At the PET-OMat-S (machine-learned potential) level, NiFe7B4 in Cmm2 (remark: without LO-TO splitting) shows a highest zone-center phonon of 546 cm-1.
At the MACE-MPA-0+D3(BJ) (machine-learned potential) level, Hf2ZrSSe5 in P3m1 ((0001) plane strained biaxially by -1.6%) shows a volume of 23 Å³/atom.
At the MACE-MPA-0 (machine-learned potential) level, Mn2GaAl2Ge in P4mm (remark: without LO-TO splitting) shows a highest zone-center phonon of 302 cm-1.
According to PBEsol, Cd3SSe2 in Cm (-1.5% uniaxial strain along [001]) has a hole mass (harmonic mean over directions) of 0.239 m_e, an energy relative to the unstrained cell of 1.228 meV/atom and a uniaxial stress, positive in tension of -0.876 GPa.
At the PBE level, RuAl2 in I4/mmm ((001) plane strained biaxially by -1%) shows a lowest optical phonon at the zone centre (negative if imaginary) of 248.1 cm⁻¹.
According to PET-OMat-S (machine-learned potential), PdPt2Ni in Pmmm (-2.4% strain applied along the [010] axis) has a volume of 14 Å³/atom.
According to rVV10, Sb6TeSe5 in P3m1 (remark: doubtful: it includes the strain energy of another functional's geometry) has a formation energy of -0.2 eV/atom.
At the r2SCAN+D3(BJ) level, ordered Ge1.5Si1.5N4 in Cc (remark: doubtful) shows a hole mass (harmonic mean over directions) of 1.366 m_e.
According to PET-OMat-S (machine-learned potential), matlockite-type CaFCl has a bulk modulus of 49 GPa.
At the PBE level, Ni2PCl in P-4m2 (+1% biaxial strain in the (001) plane) shows a strain normal to the (001) plane of -0.673 %.
According to PBEsol, ordered Hf0.5Ti0.5NbO4 in Cmm2 (-3% strain applied along the [001] axis) has a volume of 11 Å³/atom.
According to LDA, RuCo2TiSi8 in P4/mmm (lattice parameters set to RuCo2NiSi8 values) has a density of states within about 0.4 eV of the Fermi level of 0.464 states/eV per atom.